α-cristobalite SiO2(101) with 4.9 Si-H per 100 Å², etch step (*O)3SiH + HF(g) + H2O(g) → (*O)2SiHF + *OH + H2O(g) (HF breaking the Si-O back bond, with H2O as the proton's relay), 1.63 nm² cell by r2SCAN+rVV10 (remark: charges from the smooth valence density) => Bader charge of the reacting Si atom at the transition state 3.13 e, Bader charge of the reacting F atom at the transition state -0.85 e
hydrogen-terminated 4H-SiC(11-20) surface, reaction CH4(g) + H* → CH3* + H2(g) (exchange with a surface group; the two bonds swap partners) at a surface Si atom, 1.07 nm² cell by r2SCAN+rVV10 (remark: charges from the smooth valence density) => Bader charge on the reacting Si atom in the transition state 2.78 e, Bader charge on the reacting C atom in the transition state -0.42 e